Simulation summary

orthorhombic barium bismuth selenide Ba<sub>6</sub>BiSe<sub>4</sub>(100) (space group Cmcm), terminated by 0.5 Bi (out of Ba<sub>6</sub>BiSe<sub>4</sub>), with Ba<sub>6</sub>Bi<sub>0.5</sub>Se<sub>4</sub> (out of Ba<sub>6</sub>BiSe<sub>4</sub>) and Ba<sub>6</sub>BiSe<sub>4</sub> beneath
functional: r²SCAN+rVV10
surface energy γ: 0.80 J m-2

tetragonal NbPSi(100) (space group P4/nmm), NbPSi-terminated, with NbPSi beneath
functional: r²SCAN
surface energy γ: 2.04 J m-2

trigonal barium antimonate (BaSb<sub>2</sub>O<sub>6</sub>) (space group P-31m), (10-11) slab, terminated by 2 O, with Sb beneath
functional: r²SCAN
surface energy γ: 0.87 J m-2

LiSr2Al(CN2)4 (space group C2/c), (110) surface, ending in N over LiSrC
functional: r²SCAN
surface energy γ: 0.45 J m-2

CuZn2GaTe4 (space group I-42m), (101) surface, ending in half a plane of Cu over Te
functional: r²SCAN+rVV10
surface energy γ: 0.58 J m-2

tetragonal intermetallic Ni<sub>3</sub>Cu(102) (space group P4/mmm), Ni<sub>3</sub>Cu-terminated, with Ni<sub>3</sub>Cu beneath
functional: r²SCAN
surface energy γ: 2.00 J m-2

AuCu3-type In<sub>3</sub>U(110), terminated by a half-occupied layer of In, with UIn beneath
functional: r²SCAN
surface energy γ: 1.15 J m-2

monoclinic intermetallic La<sub>2</sub>MgCo(100) (space group C2/m), Mg-terminated, with La beneath
functional: r²SCAN
surface energy γ: 0.78 J m-2